[DFT-LDA] perovskite CaMnO₃ (space group Pnma), (100) surface, 10.6 Å film (remark: not the ground state): maximum spin magnetic moment on a single atom = 2.561 μB
[r2SCAN+D3(BJ)] InGaSSe (space group R3m), N substituting for S (next to 3 In), 1 in 8: maximum spin magnetic moment on a single atom = 0.455 μB